Calculated properties

HfSiC2 (P3m1), -0.8% uniaxial strain along [1-100] | PBEsol | a-axis length 3.346 Å | c-axis lattice parameter 5.339 Å | ρ_calc 7.364 g/cm3 | mean nearest-neighbour distance 1.942 Å | shortest Si–neighbor distance in the first coordination shell 1.850 Å | longest Si–X distance (X = first-shell neighbor) 2.005 Å